We ran r2SCAN+rVV10 on P21/c MoO2(10-1) on P63/m Si3N4(10-10) (remark: this method failed a lab check: work of separation) and found that its work of separation is 1.81 J/m^2.
When the β-gallia-type Al2O3 (100)/Cu3Au (111) interface is calculated with r2SCAN+rVV10 (remark: this method failed a lab check: a work of adhesion's change between two substrates), the work of separation is 0.58 J/m^2, the adhesion work (no more than twice the surface energy of the metal) is 0.58 J/m^2 and the contact angle (CA) is 130 degrees.
When the TaN-ended Ta2N (−12−11)/Re (0001) interface is calculated with r2SCAN+rVV10, the work of separation is 4.65 J/m^2, the adhesion work (no more than twice the surface energy of the metal) is 4.65 J/m^2, the contact angle (CA) is 63 degrees and the equilibrium interface separation deq is 2.23 Å.
We ran r2SCAN+rVV10 on trigonal Ti2O (10-10) with an orthorhombic AuSn4 (010) overlayer and found that its work of separation is 3.04 J/m^2, its minimum interfacial distance is 2.53 Å and its contact potential difference Φ(film) − Φ(substrate) is 0.50 eV.
When Pm-3m K3OI(100) on Pbam PbZrO3(001) is calculated with r2SCAN+rVV10, the work of separation is 1.93 J/m^2, the minimum interfacial distance is 1.96 Å and the interface dipole Δ is -2.17 eV.
When tetragonal NbGa3 (001) with an orthorhombic PdGe (011) overlayer is calculated with r2SCAN+rVV10, the work of separation is 2.17 J/m^2, the minimum interfacial distance is 2.55 Å and the contact potential difference Φ(film) − Φ(substrate) is 0.29 eV.
When tetragonal CuAlSe2 (101) with an orthorhombic Co2Si (100) overlayer is calculated with r2SCAN+rVV10 (remark: this method failed a lab check: work of separation), the work of separation is 1.96 J/m^2.
When tetragonal AgGaSe2 (101) with a cubic Mg3P2 (100) overlayer is calculated with r2SCAN+rVV10, the work of separation is 0.92 J/m^2, the minimum interfacial distance is 2.24 Å and the interface dipole Δ is -0.48 eV.
We ran r2SCAN+rVV10 on cubic AlSb (111)B with a rhombohedral GeSb2Te4 (0001) overlayer and found that its work of separation is 0.46 J/m^2, its minimum interfacial distance is 2.68 Å and its interface dipole Δ is -0.29 eV.
When orthorhombic RuP2 (001) with a tetragonal Hf3Si2 (111) overlayer is calculated with r2SCAN+rVV10 (remark: this method failed a lab check: work of separation), the work of separation is 4.11 J/m^2.
When hexagonal MoN (11-20) with a hexagonal SrAg5 (0001) overlayer is calculated with r2SCAN+rVV10, the work of separation is 2.52 J/m^2, the minimum interfacial distance is 2.52 Å and the contact potential difference Φ(film) − Φ(substrate) is -0.39 eV.
When cubic CuI (111)A with a rhombohedral ZnGeO3 (0001) overlayer is calculated with r2SCAN+rVV10, the work of separation is 0.62 J/m^2, the minimum interfacial distance is 2.13 Å and the interface dipole Δ is -0.56 eV.
When tetragonal Ta2Si (101) with an orthorhombic NiB (111) overlayer is calculated with r2SCAN+rVV10, the work of separation is 4.42 J/m^2, the minimum interfacial distance is 2.24 Å and the contact potential difference Φ(film) − Φ(substrate) is 1.33 eV.
We ran r2SCAN+rVV10 on Fd-3m Y2Ti2O7(110) on Pmc21 ScAlN2(110) [wurtzite (10-10)] and found that its work of separation is 1.58 J/m^2, its minimum interfacial distance is 1.81 Å and its interface dipole Δ is 0.12 eV.
We ran r2SCAN+rVV10 on hexagonal BaAgP (0001) with a tetragonal Ga2Te5 (100) overlayer and found that its work of separation is 0.87 J/m^2, its minimum interfacial distance is 3.13 Å and its interface dipole Δ is 3.69 eV.
When the TiSi (210)/Be (0001) interface is calculated with r2SCAN+rVV10 (remark: this method failed its lab check), the work of separation is 2.63 J/m^2, the adhesion work (no more than twice the surface energy of the metal) is 2.63 J/m^2 and the contact angle (CA) is 71 degrees.
When the Nb2C (0001)/Rh (111) interface is calculated with r2SCAN+rVV10 (remark: this method failed its lab check), the work of separation is 6.07 J/m^2, the adhesion work (no more than twice the surface energy of the metal) is 5.34 J/m^2 and the contact angle (CA) is 0 degrees.
When R-3m Sb(0001) on R-3c Ni3C(10-14) is calculated with r2SCAN+rVV10, the work of separation is 2.73 J/m^2, the minimum interfacial distance is 2.49 Å and the contact potential difference Φ(film) − Φ(substrate) is -0.23 eV.
We ran r2SCAN+rVV10 on P-4m2 InGaAs2(100) [zincblende (110)] on Fd-3m Ca2Nb2O7(110) and found that its work of separation is 0.40 J/m^2, its minimum interfacial distance is 1.93 Å and its interface dipole Δ is 1.53 eV.
When P21/m NbSe3(10-1) on P-3m1 Sm2O2S(0001) is calculated with r2SCAN+rVV10 (remark: this method failed a lab check: work of separation), the work of separation is 0.35 J/m^2.
When orthorhombic CsS (011) with a monoclinic ScAl3N4 (010) [wurtzite (11-20)] overlayer is calculated with r2SCAN+rVV10, the work of separation is 0.61 J/m^2, the minimum interfacial distance is 2.62 Å and the interface dipole Δ is 1.40 eV.
When tetragonal Ga2AsP (100) [zincblende (110)] with a cubic SiC2N4 (110) overlayer is calculated with r2SCAN+rVV10, the work of separation is 0.59 J/m^2, the minimum interfacial distance is 2.03 Å and the interface dipole Δ is -0.10 eV.
We ran r2SCAN+rVV10 on Im-3m V(110) on Pm-3m FeNi3(100) and found that its work of separation is 5.99 J/m^2, its minimum interfacial distance is 2.43 Å and its contact potential difference Φ(film) − Φ(substrate) is 0.18 eV.
We ran r2SCAN+rVV10 on GaSe (0001) [P-6m2] with a tetragonal BaHBr (001) overlayer and found that its work of separation is 0.20 J/m^2, its minimum interfacial distance is 3.62 Å and its interface dipole Δ is 0.36 eV.